First-principles data

We ran optPBE-vdW on a (11-20)-oriented film of CuIrS2 (~14 Å thick, indexed on the ordered crystal's axes) and found that its VBM depth below vacuum is 5.36 eV. When an atomically thin sheet of HfSn2S6 [C2/m] (2-layer) is calculated with DFT (LDA), the VBM depth below vacuum is 6.72 eV.